First-principles data

crystal & case & functional & remark & result \\
\hline
slab model of the monoclinic Hf0.5Zr0.5O2 (-101) surface (P21/c, free-standing, 8 cation layers) & 4 H2O adsorbed on each side of the slab per 35 Å² cell, alternating Hf and Zr cation planes & r2SCAN+rVV10 & the same calculation in HSE06 missed its lab check; some molecules are loosely bound and turn easily; sensitive to the arrangement of H; the k-mesh can miss a band edge & IE from the bulk valence band edge (two-face mean) 6.95 eV \\
polar o-phase (Pca21) HfO2 (010) film with 6 layers of metal ions and vacuum on both sides & polar c axis, 2 O replaced with F (2 F per O) on each face of a 26 Å² surface cell & r2SCAN+rVV10 & not checked against measurements; the k-mesh can miss a band edge & average ionization potential of the two surfaces 7.55 eV; electron affinity χ (two-surface average) 2.82 eV; calculated band gap (counting any surface states) 4.74 eV \\
polar o-phase (Pca21) ZrO2 (011) film with 8 layers of metal ions and vacuum on both sides & slab at -3% equibiaxial strain, polar axis along [001], coverage of 1 OH⁻ (positive face) and 1 H⁺ (negative face) per 36 Å² & r2SCAN+rVV10 & the same calculation in HSE06 missed its lab check; it may have no barrier to the lower form; sensitive to the arrangement of H; only metastable; the k-mesh can miss a band edge & ionisation potential from the bulk valence band maximum at the positively polarised face 7.26 eV; bulk-based ionization potential (IP) of the negative polar face 6.23 eV \\
self-standing TiO2(100) film of 8 cationic layers derived from the bulk brookite structure & clean slab, indexed to a 9.2 × 5.4 × 5.1 Å bulk cell & r2SCAN+rVV10 & not checked against measurements; the k-mesh can miss a band edge & average ionization potential of the two surfaces 8.04 eV; electron affinity χ (two-surface average) 5.35 eV; calculated band gap (counting any surface states) 2.70 eV \\
unsupported slab model of β-Ga2O3(001) built from 8 cation layers of the C2/m crystal & clean slab, indexed to a 12.2 × 3.0 × 5.8 Å bulk cell & r2SCAN+rVV10 & not checked against measurements; the k-mesh can miss a band edge & average ionization potential of the two surfaces 8.35 eV; electron affinity χ (two-surface average) 6.57 eV; calculated band gap (counting any surface states) 1.77 eV \\
slab model of the monoclinic HfO2 (-111) surface (P21/c, free-standing, 6 cation layers) & clean surfaces, 2 Lu substituting for Hf and 1 O vacancy per 44 Å² cell, dopants in the surface cation layer & one-shot HSE06 on r2SCAN+rVV10 orbitals and geometries & not checked against measurements; the k-mesh can miss a band edge; 4f levels left out & ionization potential (IP) at the face nearest the dopants 6.70 eV; ionisation potential of the surface furthest from the dopants 7.59 eV; E_vac − E_CBM at the surface near the dopants 1.55 eV; E_vac − E_CBM at the far surface 2.44 eV; calculated band gap (counting any surface states) 5.15 eV \\
a free-standing (001) film of 13 cation layers cut from rutile (P42/mnm) GeO2 & bare & r2SCAN+rVV10 & not checked against measurements; the k-mesh can miss a band edge & average ionization potential of the two surfaces 7.16 eV; electron affinity χ (two-surface average) 5.77 eV; calculated band gap (counting any surface states) 1.40 eV \\
polar o-phase (Pca21) HfO2 (001) film with 6 layers of metal ions and vacuum on both sides & polar axis along c, 1×2 cell of 52 Å² with 1 Be on Hf sites in the middle layers, 1 O vacancy, and 2 each of OH⁻ added on the positive face and H⁺ on the negative face & one-shot HSE06 on r2SCAN+rVV10 orbitals and geometries & not checked against measurements; the doped film is only metastable; sensitive to the arrangement of H; the k-mesh can miss a band edge & ionisation energy EI on the P+ side 7.61 eV; ionization energy of the negative polar surface 6.04 eV; electron affinity χ of the positively poled surface 2.90 eV; electron affinity (negative polarization face) 1.32 eV; calculated band gap (counting any surface states) 4.71 eV \\